{"compound": "trigonal CdSb2O6", "space_group": "P-31m", "system": "Sn(Sb), 1 in 6", "method": "revTPSS", "substitution energy [eV]": 1.5}
{"compound": "NiAgSe3", "space_group": "C2/m", "system": "(010) surface, 5.8 Å film", "method": "BEEF-vdW", "remark": "doubtful: it includes the strain energy of another functional's geometry", "E_surf [J/m²]": 0.5}
{"compound": "monoclinic NiPd3Fe2", "space_group": "C2/m", "system": "(100) facet, 11.8 Å film", "method": "DFT-PBEsol", "nearest-neighbor distance averaged over all atoms [Å]": 2.530, "height difference between the highest and lowest nuclei in the film [Å]": 10.43, "closest atom–atom distance [Å]": 2.458}
{"compound": "orthorhombic RuTiSi", "space_group": "Pnma", "system": "(100) facet, 12.1 Å film", "method": "DFT-r2SCAN", "E_surf [J/m²]": 2.7}
{"compound": "tetragonal RuMg3", "space_group": "I4/mmm", "system": "(100) facet, 4.1 Å film", "method": "HISS", "work function [eV]": 3.2}
{"compound": "K3H2F", "space_group": "I4/mmm", "system": "neutral K vacancy (next to 4 F and 2 H), 30-atom cell", "method": "mBEEF", "computed width of the largest electronic gap close to EF [eV]": 4.763, "computed HOMO-LUMO energy gap ΔEHL [eV]": 0.000}
{"compound": "orthorhombic CsH2I", "space_group": "Pmmn", "system": "(100) facet, 10.8 Å film", "method": "DFT-PBEsol", "valence band maximum below the vacuum level [eV]": 5.4}
{"compound": "LaSnSe", "space_group": "P4/nmm", "system": "(100) surface, 16.7 Å film", "method": "DFT-r2SCAN", "work function [eV]": 3.7}